1. CoCu3Mn2Ni2 (space group Fmmm): PET-OMat-S (machine-learned potential) volume 11.8 A^3/atom
2. AlGa4In (space group C2/m): PET-OMAD-S (machine-learned potential) volume 19.3 A^3/atom
3. PdPtScZr (space group F-43m): PET-OMAD-S (machine-learned potential) volume 17.8 A^3/atom
4. Ba2CuPPd6 (space group R-3m): GGA-PBEsol volume 20.0 A^3/atom